| Crystal | Symmetry | System | Theory | Remark | Relaxation volume (charge 0) [Å³] | Slope of the formation energy with tensile biaxial strain in the (001) plane (charge 0) [meV/%] | Slope of the formation energy with tensile strain under uniaxial stress along [100] of the tetragonal cell (charge 0, minimum over orientations) [meV/%] | Slope of the formation energy with tensile strain under uniaxial stress along [100] of the tetragonal cell (charge 0, maximum over orientations) [meV/%] |
|---|---|---|---|---|---|---|---|---|
| CuAu-I ordered InGaAs2 | P-4m2 | Si on In's site next to a vacancy of In, an ordered alloy, in its lowest form at each charge | HSE06 | the spin is unsure; not checked against measurements | -35.8 | 176 | 48 | 124 |